Calculated properties

formula	system	method	remark	total electron-impact ionization cross section at 100 eV [Å²]	total electron-impact ionization cross section at 200 eV [Å²]	total electron-impact ionization cross section at 500 eV [Å²]	total electron-impact ionization cross section at 1000 eV [Å²]
gaseous SnO	name: tin monoxide	binary-encounter-Bethe (BEB) theory on G0W0 levels//ωB97X-D3(BJ)	not checked against measurements	5.86	4.56	2.64	1.59
gaseous SO2Br	name: bromodioxosulfur	binary-encounter-Bethe (BEB) theory on G0W0 levels//ωB97X-D3(BJ)	not checked against measurements	9.39	7.65	4.58	2.80
gaseous RuF3(NH2)	name: amidotrifluororuthenium	binary-encounter-Bethe (BEB) theory on G0W0 levels//ωB97X-D3(BJ)	not checked against measurements; a ground state's spin is unsure	11.3	10.0	6.46	4.07
gaseous YCl3(OMe2)	name: trichloro(dimethyl ether)yttrium	binary-encounter-Bethe (BEB) theory on G0W0 levels//ωB97X-D3(BJ)	not checked against measurements	21.4	16.8	9.74	5.87
gaseous NbF4(NHtBu)	name: (tert-butylamido)tetrafluoroniobium	binary-encounter-Bethe (BEB) theory on Hartree-Fock orbitals with an ωB97M-V threshold	not checked against measurements	18.3	15.8	9.95	6.21
gaseous SiH3Br	name: bromosilane	binary-encounter-Bethe (BEB) theory on G0W0 levels//ωB97X-D3(BJ)	not checked against measurements	8.08	5.96	3.30	1.95
gaseous SiHClBr2	name: dibromochlorosilane	binary-encounter-Bethe (BEB) theory on G0W0 levels//ωB97X-D3(BJ)	not checked against measurements	13.9	10.4	5.82	3.46
gaseous ZnCl(hfac)	name: chloro(hexafluoroacetylacetonato)zinc	binary-encounter-Bethe (BEB) theory on G0W0 levels//ωB97X-D3(BJ)	not checked against measurements	22.9	20.6	13.6	8.69
gaseous BCl3	name: boron trichloride	binary-encounter-Bethe (BEB) theory on G0W0 levels//ωB97X-D3(BJ)	not checked against measurements	11.0	8.48	4.85	2.91
gaseous HN3	name: hydrazoic acid	binary-encounter-Bethe (BEB) theory on G0W0 levels//ωB97X-D3(BJ)	not checked against measurements	5.20	4.38	2.69	1.66
gaseous SiClBr2I	name: dibromochloroiodosilane	binary-encounter-Bethe (BEB) theory on G0W0 levels//ωB97X-D3(BJ)	not checked against measurements	18.2	13.5	7.49	4.43
gaseous WOCl4(py)	name: tetrachlorooxo(pyridine)tungsten	binary-encounter-Bethe (BEB) theory on Hartree-Fock orbitals with an ωB97M-V threshold	not checked against measurements	27.2	21.8	12.9	7.85
gaseous IrO2Cl	name: chlorodioxoiridium	binary-encounter-Bethe (BEB) theory on G0W0 levels//ωB97X-D3(BJ)	not checked against measurements	11.1	9.24	5.65	3.49
gaseous Ti(vinyl)Cl3	name: trichloro(vinyl)titanium	binary-encounter-Bethe (BEB) theory on G0W0 levels//ωB97X-D3(BJ)	not checked against measurements	18.0	14.1	8.19	4.94
gaseous NbF5(NMe3)	name: pentafluoro(trimethylamine)niobium	binary-encounter-Bethe (BEB) theory on Hartree-Fock orbitals with an ωB97M-V threshold	not checked against measurements	16.9	14.9	9.58	6.03
gaseous CoBr3	name: cobalt tribromide	binary-encounter-Bethe (BEB) theory on G0W0 levels//ωB97X-D3(BJ)	not checked against measurements	14.7	11.6	6.91	4.23
gaseous MoO2(OH)2	name: dihydroxodioxomolybdenum	binary-encounter-Bethe (BEB) theory on G0W0 levels//ωB97X-D3(BJ)	not checked against measurements	11.3	9.77	6.14	3.83
gaseous IrF2(OH)	name: difluoro(hydroxo)iridium	binary-encounter-Bethe (BEB) theory on G0W0 levels//ωB97X-D3(BJ)	not checked against measurements	10.2	8.89	5.67	3.55
gaseous Al(OEt)3	name: triethoxoaluminium	binary-encounter-Bethe (BEB) theory on G0W0 levels//ωB97X-D3(BJ)	not checked against measurements	25.0	20.2	12.0	7.31
gaseous ZnMeCl	name: chloro(methyl)zinc	binary-encounter-Bethe (BEB) theory on G0W0 levels//ωB97X-D3(BJ)	not checked against measurements	9.37	7.75	4.87	3.08
gaseous NbCl5(C2H4)	name: pentachloro(ethylene)niobium	binary-encounter-Bethe (BEB) theory on Hartree-Fock orbitals with an ωB97M-V threshold	not checked against measurements	22.6	17.7	10.3	6.22